Simulation summary

| Formula | Symmetry | Functional | Result |
|---|---|---|---|
| TaV2WMo5 | No. 36 | r2SCAN | mean Bader charge (Ta) 0.29 e; mean Bader charge (V) 0.63 e; mean Bader charge (W) -0.50 e; mean Bader charge (Mo) -0.21 e |
| Zr5Au3 | No. 193 | r2SCAN | resistivity times mean free path along worst axis 43.7 ×10⁻¹⁶ Ω m²; spin polarisation of current 2 % |
| V2SiTe4 | No. 14 | r2SCAN+rVV10 | band centre from the valence band top (filled shells, Te 5p) -2.97 eV |
| Na3TiV2O6 | No. 12 | r2SCAN+U | quadrupole coupling size (V) 5.25 MHz; highest NQR line (V) 1.12 MHz |